Simulation summary

compound & system & functional & remark & result \\
\hline
α-cristobalite SiO$_{2}$(101) slab bearing 4.9 single silanols (≡Si-OH) per square nanometer of surface & gain peak (mostly the O-H stretch of weakly hydrogen-bonded OH bonded to Si; the 3rd highest in wavenumber of 3 such) in the infrared difference spectrum (after less before, reacting groups only, field normal to the surface, 20 cm-1 line width) of the step Hf-O-H* + TiCl4 → Hf-O-TiCl3* + HCl (earlier: HfCl4 binds at O-H and loses Cl as HCl, then H2O replaces the grafted group's Cl with OH, releasing HCl (three times)), cell area 1.6 nm² & r2SCAN+rVV10 & such values missed their lab check in r2SCAN+rVV10; the product may have lower forms & harmonic wavenumber 3614 cm-1 \\
gas-phase oxidative addition NbHCp2 + CH3OH → NbH2(CH3O)Cp2 & - & transition-state theory with Eckart tunneling on ωB97M-V//ωB97X-D3(BJ) & this method missed its lab check on rates; needs a change of spin, so may be far slower; may be far slower at low pressure & log10 of the reaction probability per collision (100 °C, singlet path, high-pressure limit) -10.1; log10 of the reaction probability per collision (200 °C, singlet path, high-pressure limit) -9.3; log10 of the reaction probability per collision (300 °C, singlet path, high-pressure limit) -8.8; log10 of the reaction probability per collision (400 °C, singlet path, high-pressure limit) -8.4 \\
reaction AlH(CH3)2* → AlH(CH3)* + CH3* on Al-terminated RuAl(100) precovered with 2.5 Me-amd per nm² & 1.61 nm² cell, Me-amd: N,N'-dimethylacetamidinate & rev-vdW-DF2 & this method missed its lab check on clean surfaces' barriers; the clean surface's cell may differ in width & energy of the transition state less that on the clean surface, both relative to the gas 0.56 eV \\
[Bi(C$_{2}$H$_{7}$NO)(OH)(H$_{2}$O)$_{3}$]2+ in water & pentagonal pyramidal, singlet, ligand bound by 1 alcohol OH and 1 amine N, protonated at coordinated alcohol O; ligand, in any protonation state: ethanolamine & B3LYP-D4/C-PCM with no outer waters & - & bond length from Bi to the ligand's amine N 2.447 Å; bond length from Bi to the ligand's alcohol OH 2.521 Å; bond length from Bi to hydroxide 2.113 Å; shortest bond length from Bi to water 2.514 Å; longest bond length from Bi to water 2.612 Å \\